Simulation summary

r2SCAN run on tetragonal V3Ni2Al13 (I4/mmm) finished: heat of formation = -0.30 eV atom⁻¹
r2SCAN run on K2Hg5 (P4/mbm) finished: net magnetic moment μ = 0.00 μB per atom